Task: estimate the result of a mean-field microkinetic model on rev-vdW-DF2 (worse than guessing on published processes) for thermal ALD of Ru on Ru(10-11) using Ru(acac)2(CO)2 and Al(CH3)3 (doses: 10 Pa for 2 s then 100 Pa for 10 s, with 5 s purges, acac: acetylacetonate) (remark: this model missed its lab check; the precursor already loosens a ligand as it lands; the model has no sink for the precursor's carbon, so any that stays limits growth; no growth of Ru, with solid C favoured; that may be false, as this functional puts deposition too far uphill).
Answer: net number of Ru atoms deposited per unit area per cycle at 200 °C 0.00 atoms/nm², net number of Ru atoms deposited per unit area per cycle at 300 °C 0.00 atoms/nm² and net number of Ru atoms deposited per unit area per cycle at 400 °C 0.00 atoms/nm²